surface reaction CH3OH_ads → CH3O_ads + H_ads on HfN(100), Hf/N termination | RPBE//rev-vdW-DF2 | activation energy from the adsorbed reactant: 0.38 eV | energy of the activated complex relative to the reactant in the gas phase: 0.08 eV
the reaction NH3* → NH2* + H* on Ru(0001) precovered with 3.9 C2H5 per nm², 1.02 nm² cell | rev-vdW-DF2 (remark: this method missed its lab check on clean surfaces' barriers) | activation energy from the adsorbed reactant: 1.29 eV | reverse barrier referenced to the products adsorbed separately: 1.56 eV | energy of the activated complex relative to the reactant in the gas phase: 0.57 eV | TS energy shift, covered minus clean surface, gas-referenced: 0.54 eV